First-principles data

When the Si_Al defect at the Σ9 (221)[1-10] symmetric tilt GB in CsCl-type NiAl (number of solute atoms per unit GB area = 1.35 nm⁻²) is calculated with DFT-r2SCAN (remark: a lower structure may exist), the shortest Si-Ni distance is 2.26 Å, the shortest Si-Al distance is 2.60 Å, the Bader charge of the Si solute is -0.09 e and the expansion normal to the boundary, relative to the clean one is -0.02 Å.
We ran r2SCAN on HSE06 geometries on the N_O-H_i complex in wurtzite ZnO [P63mc] (charge +1, spin 1/2, about Cs symmetry, nucleus: O with 4 Zn at 1.91 to 2.00 Å, 3.23 Å from the atom with the most spin, mean of 2 alike) (remark: in a test radical the isotropic part was over 25% off the all-electron value) and found that its isotropic ¹⁷O hyperfine coupling a is -3.38 MHz and its axial ¹⁷O hyperfine coupling b (A∥ = a + 2b) is -5.01 MHz.